Calculated properties

With HSE06, we obtain for monoclinic SnCaAs2O8 [C2/m] a calculated widest DOS gap near the Fermi level EF of 4.359 eV and a calculated E_LUMO − E_HOMO of 4.359 eV.
Calculations on Y2Ni2Al3Ga [Cm] with r2SCAN yield an average bond length from Ga to its 4 closest atoms of 2.522 Å and an average bond length from Al to its 4 closest atoms of 2.503 Å.
With PBEsol+U, we obtain for gadolinium replacing titanium (Gd_Ti) in gamma-titanium aluminide (on 1 of 16 sublattice sites) a N(E) within ~0.4 eV of EF of 0.898 states/eV per atom, a spin polarisation near the Fermi level of -0.39 %, a net spin magnetic moment per cell of 7.597 μB and a max. atomic spin moment ms of 7.032 μB.
Calculations on tetragonal Bi2Ti2Sr2OF2(100) [I4/mmm] (t_film = 4.1 Å) with PBEsol yield an electron affinity χ of 3.26 eV.
With r2SCAN+D3(BJ), we obtain for a neutral Ar interstitial in YAlSi [I41md] (30-atom cell) a N(E) within ~0.4 eV of EF of 0.309 states/eV per atom.
With r2SCAN, we obtain for calcium replacing magnesium (Ca_Mg) in orthorhombic magnesium platinum oxide (MgPt3O6) [Cmmm] (on 1 of 6 sublattice sites) a calculated widest DOS gap near the Fermi level EF of 0.504 eV and a calculated E_LUMO − E_HOMO of 0.504 eV.
With r2SCAN, we obtain for a neutral missing magnesium atom (V_Mg) in tetragonal Mg-Ga-Al compound MgGa2Al2 [I4/mmm] (45-atom supercell, elemental reference states) a defect formation energy of 0.51 eV.
With HSE12, we obtain for tetragonal La-Y-Al compound La14YAl [P4/mmm] a N(E) within ~0.4 eV of EF of 1.104 states/eV per atom.
Calculations on the (11-20) surface of Cu2FeAlO4 [P-3m1] (7.0 Å film) with r2SCAN yield a surface energy γ of 1.19 J m-2.
With HSE06, we obtain for the (11-20) surface of KInO2 [P63/mmc] (6.6 Å film) an avg. NN distance rNN of 2.203 Å, an extent of the slab's atomic coordinates along the surface normal of 6.245 Å and a separation of the closest pair of atoms of 2.017 Å.
With r2SCAN, we obtain for HfMoO4 [I41/amd] a max. atomic spin moment ms of 1.447 μB.
Calculations on a neutral missing scandium atom (V_Sc) (site 1 of 4) in rhombohedral scandium nitride (Sc8N5) [R-3m] (supercell of 52 atoms, under scandium-rich conditions) with r2SCAN yield a defect formation energy of 3.57 eV.
Calculations on a neutral Ti interstitial in TiMo3Te8 [P-6m2] (36-atom cell, from the pure elements) with r2SCAN+rVV10 yield a defect formation energy of 0.96 eV.
Calculations on trigonal Pd2TeSe6(0001) [P-31m] (t_film = 4.8 Å) with HISS yield an IP of 5.85 eV.
With HSE06, we obtain for Hg substituting for Zn in ZnSnAsSb [Cc] (1 in 8) (remark: doubtful: it includes the strain energy of another functional's geometry) a substitutional energy of 0.65 eV.
With HSE06, we obtain for the (110) surface of InGeI3 [Cmcm] (16.5 Å film) an IP of 6.03 eV.
Calculations on the (001) surface of USb [Fm-3m] (12.2 Å film) with PET-OMat-S (machine-learned potential) yield a surface energy γ of 0.60 J m-2.
With r2SCAN, we obtain for tin replacing aluminum (Sn_Al) in orthorhombic Ti-Nb-Ga-Al compound TiNbGaAl [Pmmm] (on 1 of 8 sublattice sites) a lattice parameter a of 3.943 Å, a lattice constant b of 4.009 Å, a c lattice constant of 4.099 Å, an average distance from the impurity site to the 12 nearest atoms of 2.896 Å and a relative variation of the volume per atom of 1.249 %.
Calculations on a (100) slab of monoclinic copper germanide (Cu5Ge) [C2/m] (t_film = 15.3 Å) with HSE12s yield an E_vac − EF of 3.96 eV.
With r2SCAN, we obtain for a neutral Ga vacancy (8-fold site) in BaMg6Ga4 [P-6m2] (33-atom cell) a N(E) within ~0.4 eV of EF of 0.312 states/eV per atom.
With r2SCAN-L, we obtain for tetragonal Ta-Nb-Au compound Ta3Nb2Au [P4/mmm] (remark: doubtful: it includes the strain energy of another functional's geometry) a ΔHf of 0.00 eV atom⁻¹.
Calculations on monoclinic TiGeN2O [Cc] with TM (remark: doubtful: it includes the strain energy of another functional's geometry) yield a ΔHf of -1.15 eV atom⁻¹.
With HSE12s, we obtain for orthorhombic scandium bismuth telluride (Sc3BiTe2) [Immm] a N(E) within ~0.2 eV of EF of 0.513 states/eV per atom.
With HSE06, we obtain for As substituting for Mn in MnGa4 [R-3m] (1 in 6) a N(E) within ~0.4 eV of EF of 0.287 states/eV per atom, a spin polarisation near the Fermi level of -1.13 %, a net spin magnetic moment per cell of 2.783 μB and a max. atomic spin moment ms of 3.061 μB.
With r2SCAN, we obtain for yttrium replacing hafnium (Y_Hf) (6-fold site) in tetragonal hafnium silicide (Hf3Si2) [P4/mbm] (on 1 of 18 sublattice sites) a substitutional energy of 0.74 eV.
Calculations on SrCaAg2 [P4/mmm] with LDA yield a N(E) within ~0.2 eV of EF of 0.791 states/eV per atom and a Fermi-surface average of vF of 4.781 10⁵ m/s.
Calculations on tetragonal Mg-Ag-Cu compound Mg3AgCu2(110) [P4/mmm] (t_film = 8.8 Å) with HSE06 yield an E_vac − EF of 3.81 eV.
Calculations on Au5Ag2In3 [C2/c] with r2SCAN yield a N(E) within ~0.4 eV of EF of 0.291 states/eV per atom.
Calculations on monoclinic silver vanadium fluoride (AgVF6) [C2/m] with r2SCAN (remark: doubtful) yield an electron effective mass m* of 3.11 m_e.
With r2SCAN, we obtain for rhenium replacing silver (Re_Ag) in cubic silver tetracyanoborate (AgBC4N4) [P-43m] (on 1 of 4 sublattice sites) a net spin magnetic moment per cell of 2 μB and a max. atomic spin moment ms of 0.506 μB.
With LDA, we obtain for monoclinic hafnium titanium carbide (Hf2TiC2) [C2/m] a N(E) within ~0.2 eV of EF of 0.389 states/eV per atom.
Calculations on YCuSTe [P21/c] with PBEsol yield a calculated minimum direct band gap of 0.503 eV.